Simulation summary

Within DFT (r2SCAN), Ta2NbFe8Al (space group P3m1) is found to have a Nb-site V_zz of 0.06 ×10²¹ V/m², an EFG asymmetry (Nb) of 0.00, a Nb quadrupolar coupling constant C_Q (absolute value) of 0.432 MHz, a highest zero-field quadrupole resonance frequency of the Nb nuclei of 0.072 MHz, an Al-site V_zz of -0.05 ×10²¹ V/m² and an EFG asymmetry (Al) of 0.00.
monoclinic Cu₂Sb₂S₅ (space group C2/m, No. 12) was studied in r2SCAN+rVV10, where its reflectance dip wavelength equals 740 nm and its reflectance at the dip equals 26 %.
Within DFT (r2SCAN), tetragonal Sc-Pd-Sn compound Sc₂Pd₂Sn (space group P4/mbm, No. 127) is found to have a bulk modulus B of 112 GPa.
monoclinic Ac₂CrO₆ (actinium chromium oxide) (space group C2/c, No. 15) was studied in hybrid DFT (HSE06), where its computed lowest direct bandgap equals 3.15 eV, its computed band gap including spin-orbit coupling equals 3.04 eV and its computed minimum vertical band gap in the presence of SOC equals 3.10 eV.
rhombohedral Sc₃Hf₅As₈ (scandium hafnium arsenide) (space group R-3m, No. 166) was studied in DFT (r2SCAN), where its electron occupation of the 3d subshell per scandium atom equals 1.9, its DOS-weighted average of E − E_F over occupied Sc 3d states equals -3.22 eV, its electron occupation of the 5d subshell per hafnium atom equals 3.0, its electron occupation of the 4s subshell per arsenic atom equals 1.5, its DOS-weighted average of E − E_F over occupied As 4s states equals -12.00 eV and its electron occupation of the 4p subshell per arsenic atom equals 3.9.
monoclinic UIn₂Br₄Cl₂ (space group C2/m, No. 12) was studied in hybrid DFT (HSE06), where its computed E_g equals 2.84 eV.
Ca11Si9As16 (space group P1) was studied in r2SCAN shifted to the HSE06 gap, where its computed offset of the absorption onset above the band gap equals 0.28 eV, its direct absorption edge (α = 10 μm⁻¹) equals 2.18 eV, its direct optical absorption coefficient α at λ = 589 nm equals 7.7 per μm and its ideal PCE at 0.5 μm absorber thickness (direct transitions only) equals 24.4 %.
cubic Rb₂PbZnF₆ (rubidium lead zinc fluoride) (space group Fm-3m, No. 225) was studied in DFT (r2SCAN), where its Rb-site V_zz equals 0.00 ×10²¹ V/m², its Pb-site V_zz equals 0.00 ×10²¹ V/m², its Zn-site V_zz equals 0.00 ×10²¹ V/m², its F-site V_zz equals 6.42 ×10²¹ V/m² and its EFG asymmetry (F) equals 0.00.
rhombohedral HgMn₃O₇ (mercury manganese oxide) (space group R-3, No. 148) was studied in r2SCAN+U, where its VB effective density of states at 300 K equals 9.1e+20 cm⁻³, its separation of the two highest valence bands in the VBM spin channel equals 0.00 eV and its energy spacing ΔE between the α- and β-spin valence-band tops equals 0.43 eV.
MoPd2Au2 (space group P-3m1) was studied in DFT (r2SCAN), where its L* value equals 82, its CIELAB a* equals 1, its b* value equals 1 and its CIELAB chroma C* equals 1.
tetragonal Ru₂NbSi (ruthenium niobium silicide) (space group P4/mmm, No. 123) was studied in DFT (r2SCAN), where its worst-axis ρ_0λ equals 23.6 ×10⁻¹⁶ Ω m².
Within DFT (r2SCAN), rhombohedral Na₄PrEr₃S₈ (sodium praseodymium erbium sulfide) (space group R-3m, No. 166) is found to have a nearest-neighbour bond length d(Er–S) of 2.73 angstrom, a nearest-neighbour bond length d(Pr–S) of 2.83 angstrom and a nearest-neighbour bond length d(Na–S) of 2.85 angstrom.
Within r2SCAN shifted to the HSE06 gap, RbTl2AlF6 (space group R-3m) is found to have a n_⊥c (λ = 589 nm) of 1.66 and a refractive index n in the crystallographic c direction at λ = 589 nm of 1.65.
Within DFT (r2SCAN), hexagonal NbS (niobium sulfide) (space group P-6m2, No. 187) is found to have a bulk modulus B of 189 GPa.
tetragonal Ce-Mg compound Ce₅Mg₄₁ (space group I4/m, No. 87) was studied in DFT (r2SCAN), where its average atomic basin volume of cerium from Bader analysis equals 29.8 Å^3 and its average atomic basin volume of magnesium from Bader analysis equals 23.2 Å^3.
Within r2SCAN+rVV10, monoclinic Cu₂SbBr₆ (space group C2/m, No. 12) is found to have a net spin moment of 0.11 μ_B/atom.
Within DFT (r2SCAN), orthorhombic Mg-Pd-Au compound Mg₅PdAu₂ (space group Pbam, No. 55) is found to have a nearest-neighbour bond length d(Mg–Pd) of 2.68 angstrom and a nearest-neighbour bond length d(Mg–Au) of 2.81 angstrom.
triclinic Na₅H₇S₄O₁₈ (space group P-1, No. 2) was studied in DFT (r2SCAN), where its electron occupation of the 1s subshell per hydrogen atom equals 0.4, its normalized first moment of the occupied H 1s projected density of states about the VBM equals -7.36 eV, its electron occupation of the 3p subshell per sulfur atom equals 1.3, its normalized first moment of the occupied S 3p projected density of states about the VBM equals -6.02 eV, its electron occupation of the 2p subshell per oxygen atom equals 4.9 and its normalized first moment of the occupied O 2p projected density of states about the VBM equals -2.86 eV.
orthorhombic KPdUSe₃ (potassium palladium uranium selenide) (space group Cmcm, No. 63) was studied in hybrid DFT (HSE06), where its computed lowest direct bandgap equals 0.96 eV.
Within r2SCAN+rVV10, monoclinic C₁₈H₁₈OSi (space group P2₁, No. 4) is found to have a m*_DOS (electrons) of 13 m₀, an electron effective density of states (Nc) at 300 K of 1.2e+21 cm⁻³, an energy distance from the lowest conduction band to the next of 0.00 eV, an effective mass of a hole (m*_h) of 8.2 m₀, a hole DOS effective mass of 6.8 m₀ and a VB effective density of states at 300 K of 4.5e+20 cm⁻³.
tetragonal Y-Nb-Ru compound YNb₂Ru₂ (space group I4/mmm, No. 139) was studied in DFT (r2SCAN), where its worst-axis ρ_0λ equals 16.3 ×10⁻¹⁶ Ω m².
Within hybrid DFT (HSE06), rhombohedral MnSnO₃ (manganese tin oxide) (space group R3c, No. 161) is found to have a computed E_g of 2.05 eV.
Within hybrid DFT (HSE06), monoclinic Hg₂In₂PaI₆ (mercury indium protactinium iodide) (space group C2/m, No. 12) is found to have a computed lowest direct bandgap of 2.56 eV.
Within r2SCAN+U, rhombohedral Ba₂Nb₃WO₁₂ (barium niobium tungsten oxide) (space group R-3m, No. 166) is found to have a ⟨q_Bader⟩(Ba) of 1.67 e, a ⟨q_Bader⟩(Nb) of 2.91 e, a ⟨q_Bader⟩(W) of 2.95 e and a ⟨q_Bader⟩(O) of -1.25 e.